Crystal; Space group; System; Theory; Remark; Result
non-crystalline SiBCN with 8 atom % H (represented by Si28B24N54C8H10); -; one NH3 molecule, at one cell's bottleneck, centred 1.47 Å from the nearest atom of the undisturbed glass, closest contact H to N 1.93 Å, at the transition state; r2SCAN+rVV10; "the glass is a bond-switching model; for the intact gas, which may also react with the glass; the gas only turns or shifts at the saddle; counted from a lower form of the glass; a lower path may be missing"; "overall charge on the molecule by Bader partitioning -0.02 e; r_max (longest bond in the molecule) 1.019 Å; maximum displacement magnitude among the glass matrix atoms 2.58 Å; E_strain (glass) 1.28 eV"
dissociation of PtF⁻ into Pt and F⁻ in the gas phase; -; -; ωB97M-V//ωB97X-D3(BJ); "not checked against measurements; unsure, as CCSD(T) disagrees; a ground state's spin is unsure"; ΔE of dissociation at 0 K 2.32 eV
non-crystalline InGaZnO4; -; "H atom (neighbours Ga at 1.58 Å (which has 3 O); nearest O at 2.75 and 2.78 Å) at an O vacancy holding one H (charge +1; as H on metal; the missing O was bonded to 1 In and 3 Ga; nearest metals Ga at 2.0 Å, Ga at 2.3 Å, Ga at 2.4 Å, In at 2.5 Å and Ga at 3.7 Å)"; r²SCAN; "such values missed their lab check, which had only other elements; a learned potential made the glass"; "²H quadrupole coupling constant C_Q 0.076 MHz; asymmetry parameter of the nuclear quadrupole interaction 0.07"
Sn3Mg5K2; I4/mmm; r2SCAN structure; r²SCAN; -; average Fermi velocity 2.86 ×10⁵ m/s
amorphous SiC:H dielectric whose H atomic fraction is 42% (represented by Si40C44H60); -; reaction Si-H + H2O → Si-OH + H2 of one molecule with one Si-H bond, at one 1.49 Å bond picked for a low transition state, with the attacked Si bonded to H at 1.49, C at 1.86, C at 1.90 and C at 1.92 Å, and the leaving H to 1 Si; r2SCAN on r2SCAN+rVV10 geometries; "the same calculation in r2SCAN+rVV10 missed its lab check on reaction energies; the glass is a bond-switching model"; reaction energy (relative to the gas-phase molecule and pristine glass, by-product in the gas phase, negative if exothermic) -0.92 eV
Sn_Co defect 0.9 Å beneath the Co/Si-terminated (100) surface of CoSi; -; Sn relaxes off the site; RPBE on rescaled rev-vdW-DF2 geometries; "the same calculation in rev-vdW-DF2 missed its lab check on pure metals; the clean slab may be magnetic"; substitution energy (Sn taken from solid α-Sn, Co returned to ferromagnetic solid Co) 0.52 eV
gallium atom replacing selenium in a free-standing GaSe monolayer; -; -; r2SCAN+rVV10+SOC; such values missed their lab check; "(2+/+) double donor level above the valence band -0.57 eV; (2+/+) double donor level below the conduction band 3.14 eV; ε(+2/+1) − E_vac -6.63 eV; (+/0) donor level above the valence band 0.36 eV; (+/0) donor level below the conduction band 2.21 eV; ε(+1/0) − E_vac -5.70 eV"
WC-type MoP; -; r2SCAN structure; LAK; -; "product of bulk resistivity and electron mean free path for current along a, with constant mean free path 13.3 ×10⁻¹⁶ Ω m²; ρ₀λ product along c (constant mean free path approximation) 9.30 ×10⁻¹⁶ Ω m²; ρ0λ from the directionally averaged conductivity in the constant-mean-free-path approximation 11.6 ×10⁻¹⁶ Ω m²"
loss of Br⁻ from Si(O)HBr on gas-phase electron attachment to leave neutral Si(O)H; -; -; CCSD(T)//ωB97X-D3(BJ); not checked against measurements; thermochemical threshold at 0 K 0.45 eV
TiCl4 on unpassivated ZrN(100); -; coverage 0.73 per nm², intact; vdW-DF2; -; shortest Ti-N bond length between adsorbate and surface 2.05 Å
β-Si3N4(0001) with 6.0 F and 6.0 NH per nm², after replacing 0.7 N per nm² by 3 F each; -; reaction N(surface) + 3 HF(g) → 3 F(surface) + NH3(g), 1.50 nm² cell; r2SCAN+rVV10; "not checked against measurements; a rebuilt layer, which a real surface needn't reach"; average reaction energy from zero to this coverage -2.65 eV
oxygen vacancy in amorphous In–Ga–O (In:Ga = 1:2); -; mean over samples; r2SCAN + transition-state theory; "a learned potential made the glass; not checked against measurements"; activation energy of the defect diffusion coefficient, charge +2, 100–400 °C 1.36 eV